DFT results

PET-MAD-S 1.6 (machine-learned potential) gives InAl$_{3}$Ta$_{2}$ in Fmmm, no. 69 a bulk modulus B of 89 GPa.
PBEsol+D3(BJ)-ATM gives CdCaAsH in P6$_{3}$mc, no. 186 a bulk modulus B of 56 GPa.
DFT (PBEsol) gives MgYZn2Al in I-4m2 a bulk modulus B of 73 GPa.
DFT (PBEsol) gives SnZnZrCd in Pmmm, no. 47 a bulk modulus B of 98 GPa.
PET-OMAD-S (machine-learned potential) predicts that zincblende MgS has a bulk modulus B of 56 GPa. Experimentally, MgS (Fm-3m) has a bulk modulus of 78.9 GPa.
PET-OMAD-S (machine-learned potential) gives GaAu$_{3}$Sr$_{2}$ in Pmm2, no. 25 a bulk modulus B of 54 GPa.
PET-OMAD-S (machine-learned potential) predicts that TlPbRbBr$_{6}$ in P312, no. 149 has a bulk modulus B of 12 GPa.
rVV10 gives In2Al2SSe3 in Cm a bulk modulus B of 29 GPa.
DFT (PBEsol) gives InRh$_{2}$Mg in P4/mmm, no. 123 a bulk modulus B of 156 GPa.
DFT (PBEsol) predicts that MoTa$_{2}$Si in Ama2, no. 40 has a bulk modulus B of 232 GPa.
MACE-MPA-0 (machine-learned potential) gives AuScO$_{3}$ in Cmmm, no. 65 a bulk modulus B of 122 GPa.
PET-OMAD-S (machine-learned potential) gives Li$_{2}$CaBaP$_{2}$ in P$\bar{3}$m1, no. 164 a bulk modulus B of 46 GPa.
DFT (PBEsol) gives Sr$_{2}$As$_{2}$O$_{2}$Se$_{3}$ in C2/m, no. 12 a bulk modulus B of 39 GPa.
PET-OMat-S (machine-learned potential) predicts that Mg$_{2}$Hg$_{2}$STe$_{2}$Se in Amm2, no. 38 has a bulk modulus B of 39 GPa.
DFT (PBEsol) predicts that Ta4NbMo in Amm2 has a bulk modulus B of 214 GPa.
DFT (PBEsol) gives KNaCdSn in F-43m a bulk modulus B of 25 GPa.
SevenNet-0 (machine-learned potential) gives AgPt$_{2}$Pd$_{2}$La in Imm2, no. 44 a bulk modulus B of 138 GPa.
DFT (r2SCAN) gives MgLu2HfO6 in R3 a bulk modulus B of 152 GPa.
DFT (PBEsol) gives V$_{4}$C$_{3}$ in C2/m, no. 12 a bulk modulus B of 251 GPa.
DFT (PBEsol) predicts that TcCsF$_{6}$ in Fm$\bar{3}$m, no. 225 has a bulk modulus B of 11 GPa.
MACE-MPA-0 (machine-learned potential) gives Ti2PtCuIn2 in P-6m2 a bulk modulus B of 112 GPa.
SevenNet-0 (machine-learned potential) predicts that V6CuPd in Pm-3 has a bulk modulus B of 182 GPa.
rVV10 predicts that PtSnZr$_{2}$Te$_{8}$ in P3m1, no. 156 has a bulk modulus B of 36 GPa.
SevenNet-l3i5 (machine-learned potential) predicts that In$_{2}$CN$_{2}$O$_{2}$ in P6$_{3}$/mmc, no. 194 has a bulk modulus B of 108 GPa.
hybrid DFT (HSE06) predicts that GaPt$_{2}$Sc in P4/mmm, no. 123 has a bulk modulus B of 167 GPa.
DFT (PBEsol) predicts that MgLaY in Cmcm has a bulk modulus B of 37 GPa.
DFT (PBEsol) predicts that ZnFr$_{2}$Te$_{2}$ in Ibam, no. 72 has a bulk modulus B of 16 GPa.
DFT (PBEsol) predicts that CuBaPF in P4/nmm, no. 129 has a bulk modulus B of 70 GPa.
hybrid DFT (HSE06) gives CoFe$_{3}$Nb$_{2}$ in R$\bar{3}$m, no. 166 (remark: doubtful) a bulk modulus B of 153 GPa.
DFT (PBEsol) predicts that InSr$_{2}$BaO in P4/mmm, no. 123 has a bulk modulus B of 40 GPa.
SevenNet-l3i5 (machine-learned potential) predicts that SnAuAs in P3m1, no. 156 has a bulk modulus B of 67 GPa.
DFT (r2SCAN) gives Bi$_{3}$Eu$_{2}$ in Immm, no. 71 a bulk modulus B of 41 GPa.